Computed values

Calculations on an O atom (bonded to 3 In and 1 Zn at 2.00 to 2.64 Å) in amorphous In-Zn mixed oxide with a molar In-to-Zn ratio of 1:1 (defect-free, melt-quenched sample 6) with r2SCAN (remark: such values missed their lab check; a learned potential made the glass) yield a C_Q(¹⁷O) of 1.40 MHz and an EFG asymmetry parameter η of 0.56.

Calculations on Os on C's site in Mo2C [Pbcn] with r2SCAN (remark: not checked against measurements) yield an Os impurity formation energy, referenced to bulk Os and diamond of 5.58 eV.

With PW6B95-D3(BJ)//ωB97X-D3(BJ), we obtain for the initial complex formed between Pt(CH3O)F5 and CH3OH in the gas phase before protolytic cleavage to Pt(CH3O)2F4 and HF (triplet state) (remark: not checked against measurements; a species has a lower, rearranged form; strong spin-orbit coupling is left out) an enthalpy at 298 K with respect to the infinitely separated reactants of -105.6 kJ mol⁻¹.

Calculations on the first transition state (TS1) for HF2⁻ attack on Si(OH)2F-OSiH3 (a cluster representing SiO2) leading to Si–O bond rupture in water (4 further explicit waters, etchant at 1 mol/L, associative path; at this point: Si-F forms) with B3LYP-D4/C-PCM yield a Si(central)–O(leaving) bond length of 1.633 Å, an unsigned wavenumber of the imaginary mode of 154 1/cm, an interatomic distance r(Si-F) for the developing bond of 2.311 Å and an entering group–reaction centre–leaving group angle of 81 °.